Simulation summary

Crystal; Space group; System; Theory; Remark; Result
CsPtF6; R-3m; (11-20) surface, 12.0 Å film; BLYP; doubtful: it includes the strain energy of another functional's geometry; surface energy 0.10 J/m2
Mo5V2; No. 12; -; r2SCAN+rVV10+SOC; -; calculated band gap 0.00 eV